First-principles data

ωB97M-V//r2SCAN+rVV10 gives the reaction O-H* + SiH3Cl → O-SiH3* + HCl on methylated amorphous SiO2 (a model of SiOCH), with 2.8 Si-CH3 and 1.4 OH per nm² (1.45 nm² cell) (remark: r2SCAN+rVV10 missed its lab check on barriers; one patch of a glass that a learned potential made; the slab may have a lower form) an energy barrier with respect to the adsorbed state of 1.05 eV and an apparent barrier (transition state vs. separated reactants) of 0.58 eV. rev-vdW-DF2//r2SCAN+rVV10 gives the etch step (*Si)2(*SiH)CH + HCl(g) → (*Si)2CH2 + *SiHCl (HCl breaking the C-Si dimer bond; C in place of the reacting Si atom) on Si(100)-(2×1), with one H on each dimer atom (1.18 nm² cell) (remark: r2SCAN+rVV10 missed its lab check on barriers) a reaction barrier measured from the adsorbed initial state of 1.59 eV, an E(TS) − E(separated reactants) of 1.34 eV, a reverse activation barrier of 3.07 eV and an overall forward barrier (maximum energy rise between any two states in reaction order) of 1.59 eV.